Computed values

Li2MgTiO4 [I-4m2] | HSEsol | calculated smallest direct gap 3.507 eV
BaTiO3 [C222_1], Bi dopant on a Ba site (site 1 of 2), 1 in 6 | SevenNet-0+D3(BJ) (machine-learned potential) | substitution energy 4.79 eV
PtCu4Ni2 [P-1] | PET-OMat-S (machine-learned potential) | volume 12.1 Å³ per atom
Zr2Cu2P3 [P-1], Sb dopant on a P site (next to 4 Cu and 3 Zr), 1 in 12 | HISS | density of states within about 0.4 eV of the Fermi level 0.268 states/eV per atom
In2Ga4TeS3Se2 [Cm] | PET-OMat-S+D3(BJ) (machine-learned potential) | bulk modulus 23 GPa
Ru2PtCuAl2 [Cmmm], neutral Al-on-Cu antisite, 24-atom cell, from the pure elements | r²SCAN+SOC (remark: doubtful: it includes the strain energy of another functional's geometry) | defect formation energy -2.59 eV
Ti5Sb [Cmmm], (010) face, 13.0 Å film | DFT-HSE06 | work function 4.23 eV
Y3AuZn2AlGa2 [Amm2] | DFT-r2SCAN | calculated band gap 0.00 eV
RuPtNi2 [I-4m2] | HISS | calculated band gap 0.00 eV
L12 AuCu3, (311) face, 5.6 Å film | vdW-DF3-opt2 (remark: doubtful: it includes the strain energy of another functional's geometry) | surface energy 1.70 J/m²
BaCuCrTe3 [P21/m] | MACE-MPA-0 (machine-learned potential) | volume 29.2 Å³ per atom
MgYPd4Sn2 [R-3m] | PET-OMAD-S (machine-learned potential) | volume 17.7 Å³ per atom